When Cl in place of one Ru atom 2.3 Å below the Ru(10-11) surface is calculated with rev-vdW-DF2, the Cl height above the topmost atoms of the clean surface is -2.87 Å, the distance of Cl from the ideal lattice position is 0.60 Å, the Cl–Ru nearest-neighbour distance is 2.33 Å, the net charge on chlorine (Bader partitioning) is -0.42 e and the Δr_max (host atoms) is 0.08 Å.

When substitutional Cl at the Al site 2.1 Å below the Al/Ni-terminated NiAl(110) surface is calculated with rev-vdW-DF2, the Cl height above the topmost atoms of the clean surface is -1.58 Å, the distance of Cl from the ideal lattice position is 0.65 Å, the Cl–Ni nearest-neighbour distance is 2.22 Å, the Cl–Al nearest-neighbour distance is 2.62 Å, the net charge on chlorine (Bader partitioning) is -0.66 e and the Δr_max (host atoms) is 0.35 Å.

When one Cl atom replacing one Si atom 3.1 Å under the Si-terminated (111) face of TiSi2 in the C54 structure (lattice parameters a < b < c) is calculated with rev-vdW-DF2 (remark: the clean surface is partly reconstructed), the Cl height above the topmost atoms of the clean surface is -3.23 Å, the distance of Cl from the ideal lattice position is 0.12 Å, the Cl–Ti nearest-neighbour distance is 2.47 Å, the Cl–Si nearest-neighbour distance is 2.73 Å, the net charge on chlorine (Bader partitioning) is -0.80 e and the Δr_max (host atoms) is 0.26 Å.

We ran rev-vdW-DF2 on substitutional Cl at the Ni site 4.0 Å below the Ni/Si-terminated NiSi(111) surface (off-site relaxation of Cl, indices for a cell with b < a < c) (remark: metastable, as a structure with a displaced host atom lies over 1 eV lower) and found that its Cl height above the topmost atoms of the clean surface is -3.51 Å, its distance of Cl from the ideal lattice position is 0.82 Å, its Cl–Ni nearest-neighbour distance is 2.17 Å, its Cl–Si nearest-neighbour distance is 2.34 Å, its net charge on chlorine (Bader partitioning) is -0.78 e and its Δr_max (host atoms) is 0.97 Å.

When subsurface interstitial Cl under the Si-terminated CoSi2(111) surface (2.0 Cl atoms/nm², most stable site up to 2.58 Å deep) is calculated with rev-vdW-DF2 (remark: metastable, as a structure with a displaced host atom lies over 1 eV lower), the Cl height above the topmost atoms of the clean surface is -1.63 Å, the Cl–Co nearest-neighbour distance is 2.06 Å, the Cl–Si nearest-neighbour distance is 2.13 Å and the net charge on chlorine (Bader partitioning) is -0.94 e.